Calculated properties

We ran crystal optics for second-harmonic generation (r2SCAN+rVV10's bands, shifted to HSE06's gap) on Zn₃Al₂Sb₂Te₃ (P1, triclinic) (wavelength: 10600) and found that its birefringence at a wavelength of 10600 nm is 0.042 and its shortest wavelength generated by phase-matched frequency doubling is 1401 nm.